Formula  Symmetry  Theory  Result  measured
C10H12Br10S8  P-1  r2SCAN+rVV10  C44 4.0 GPa; C55 6.3 GPa; C66 9.2 GPa; C14 1.1 GPa; C15 -0.5 GPa; C16 -7.0 GPa  -
TlPbI3  Cmcm  r2SCAN+rVV10  shear modulus 6.8 GPa; E 18.6 GPa; Poisson's ratio 0.36; ρ 6.48 g/cm^3; bulk modulus (K) 21.7 GPa; universal elastic anisotropy index 2.7  density 6.44 g/cm³ (X-ray density from unit cell)
Sr2Ir3Sn  R-3m  DFT (r2SCAN)  L* value 84; CIE a* 0.00; yellowness (b*) 7; CIELAB chroma 7  -
CaMn(BO3)2  R-3  r2SCAN+U  hydrostatic pressure coefficient of the energy gap 34.8 meV/GPa; computed hydrostatic deformation potential of the gap (dE_g/dlnV) -4.47 eV; computed logarithmic volume derivative of the minimum direct bandgap -4.69 eV; volume scaling exponent of the magnetic moment 0.39; bulk modulus (K) 128 GPa  -
Tl6PoO6  R-3  DFT (r2SCAN)  electron effective mass in the ab plane 0.81 m0; electron effective mass me* along the c direction 1.3 m0  -
C2H9N9O  P-1  hybrid DFT (HSE06)  computed electronic band gap 5.55 eV  -
Y6CoCl10  P-1  r2SCAN+rVV10 shifted to the HSE06 gap  refractive index extrapolated to infinite wavelength 2.41; optical permittivity ε_opt 5.80; index of refraction at 589 nm 2.16; zero-frequency electronic birefringence Δn(0) 0.134; birefringence Δn at 589 nm 0.441; energy at which direct absorption first reaches 1 per micrometre 0.88 eV  -
Mg5Ga4Ge  P4/mmm  DFT (r2SCAN)  L* value 88; CIE a* 4; yellowness (b*) 1; CIELAB chroma 4  -
LaRuGa2  P21/m  DFT (r2SCAN)  imaginary part of the interband dielectric function at 0.5 eV 27; imaginary part of the interband dielectric function at 0.75 eV 40; imaginary part of the interband dielectric function at 1 eV 36; imaginary part of the interband dielectric function at 1.25 eV 29; imaginary part of the interband dielectric function at 1.5 eV 27; imaginary part of the interband dielectric function at 2 eV 26  -
Fe3RhIr3  P63/m  DFT (r2SCAN)  N(EF) with SOC 0.74 per eV per atom; cohesive energy with SOC 5.55 eV/atom  -
NdCuOSe  P4/nmm  DFT (r2SCAN)  formation energy from the elements -2.14 eV/atom  -
LaRuSn2  Cmcm  DFT (r2SCAN)  volume per atom 23.6 Å3/atom  -